a free-standing Hf0.5Zr0.5O2 slab (parent phase: antipolar orthorhombic Pbca, orientation: (100), cation layers: 6) (2 NH-for-O substitution(s) per 27 Å² surface cell on each side, layer-by-layer Hf/Zr ordering, indices of the 10.0 × 5.2 × 5.1 Å bulk cell) was studied in r2SCAN+rVV10 (remark: not checked against measurements), where its cation Bader charge averaged over cation layer 1 on both sides (layer 1 = outermost) equals 2.50 e, its cation Bader charge averaged over cation layer 2 on both sides (layer 1 = outermost) equals 2.62 e and its cation Bader charge averaged over cation layer 3 on both sides (layer 1 = outermost) equals 2.67 e. Within PBEsol, In_5 cluster adsorbed on a freestanding MoS2 monolayer with a top-side S vacancy concentration of 1/16 (unreacted with the surface) (remark: the same calculation in r2SCAN+rVV10 missed its lab check; the flat form isn't level) is found to have an energy of the heaped or upright form less the flat-lying form of -0.01 eV. Within ωB97M-V//ωB97X-D3(BJ), the gas-phase dissociation GaCl2(NSi2H6) → GaCl(NSi2H6) + Cl (remark: not checked against measurements) is found to have a bond strength (BDE, 0 K) of 4.27 eV. Within rev-vdW-DF2//r2SCAN+rVV10, the removal of one surface atom as H2O(g) on fluorinated ZrO2(-111) (monoclinic, rearranged, with F) + 4.5 adsorbed HF per nm² (lateral cell area of 1.33 nm²) (remark: not checked against measurements; a rebuilt layer, which a real surface needn't reach; an upper bound) is found to have a ΔE_removal at the most favorable site found, with any ligands drawn from the surface of 1.31 eV. Within HSE06 on r2SCAN+rVV10 geometries, a 5-layer stack of WS2 in AbA BcB AbA BcB CbC stacking (site order: bottom to top, uppercase = anion) (remark: not checked against measurements) is found to have a computed electronic band gap of 1.69 eV. IrO* dissociation to Ir* and O* on the Ir(211) surface was studied in rev-vdW-DF2 (remark: the barrier may be too low, as DFT didn't follow the whole path), where its Ir-O separation at the saddle point for the dissociating bond equals 2.99 Å, its modulus of the imaginary harmonic frequency of the transition structure on a rigid slab equals 182 cm^-1, its total net Bader charge of the adsorbed species in the TS geometry equals -0.77 e and its ΔE_ZPE‡ for the forward reaction equals -0.02 eV. The Si_i–Ge_Si complex in c-silicon (charge -1, spin 1/2, about Cs symmetry, nucleus: Si with 4 Si at 2.35 to 2.36 Å, 4.33 Å from the atom with the most spin, mean of 2 alike) was studied in DD-PBE0 on HSE06 geometries (remark: probably depends on the cell's size; sensitive to the k-mesh; the isotropic part lacks core polarization), where its isotropic part of the ²⁹Si hyperfine tensor equals -81.8 MHz and its ²⁹Si anisotropic hyperfine parameter b (with A∥ = a + 2b) equals -1.73 MHz. Within PBEsol on rescaled r2SCAN geometries, a free-standing 1.25 nm thick (001) film of TiSi (space group Pnma) (20 atomic layers, both faces Si/Ti-terminated and cut 1.13 Å above the next Si/Ti layer, 300 K, current along [010]) (remark: not checked against measurements) is found to have a ballistic conductance normalised to width of 6.27 G₀/nm, a conductance per unit cross-section in the ballistic limit of 0.391 ×10¹⁵ S/m², a per-area ballistic conductance ratio (G/A)/(G/A)_bulk of 1.49 and a fraction of bulk conductivity at the same constant scattering time of 0.959. Within r2SCAN+rVV10 on rev-vdW-DF2 geometries, an ordered monolayer of the thiol C6H6S (R-SH → RS* + ½ H2, R = phenyl) on (110) face of bare tantalum (remark: not checked against measurements; a small difference, which magnifies errors; at one density or more, a packing with broken molecules is lower, so the layer may not last) is found to have a ΔE_rxn per additional molecule for a coverage change from 3.72 to 4.35 nm⁻² (exothermic if negative) of -2.6 eV. scission of surface-bound CH3NCH into surface-bound CH3N and CH on Mo(110) was studied in rev-vdW-DF2 (remark: this method missed its lab check), where its activation energy from the adsorbed reactant equals 0.79 eV. Within rev-vdW-DF2, acetic acid adsorbed on bare β-Mo2N(001) (adsorbed as the whole molecule, 0.69 per square nanometre) (remark: the same calculation in r2SCAN+rVV10 missed its lab check; the surface is metastable, as it has a lower form) is found to have an adsorption energy (negative if bound) of -1.71 eV. the reaction SiH3SiH2SiH2* → SiH3SiH2* + SiH2* on Si-terminated TaSi2(10-12) was studied in harmonic transition-state theory on r2SCAN+rVV10//rev-vdW-DF2 (remark: the same calculation in rev-vdW-DF2 missed its lab check on barriers), where its log10(kf/s⁻¹) at 200 °C equals 7.2, its log10(kf/s⁻¹) at 300 °C equals 8.3, its log10(kf/s⁻¹) at 400 °C equals 9.0 and its log₁₀(k_−1/s⁻¹), reverse step, per site with θ = 1 for each reacting adsorbate, T = 300 °C equals 1.5.